Calculated properties

Within r²SCAN+SOC, Rh at the Pd position in delafossite PdCoO2 (R-3m) (1 out of 7) is found to have a substitution energy E_sub of 0.2 eV.
Se at the Sb position (site 1 of 2) in ordered InAs0.5Sb0.5 (P1) (1 out of 8) was studied in r²SCAN+SOC (remark: doubtful: it includes the strain energy of another functional's geometry), where its substitution energy E_sub equals -0.3 eV.